Calculated properties

## Cu(111) with In in a quarter of its top layer
RPBE results
remark: the added element's arrangement is assumed
work function: 4.13 eV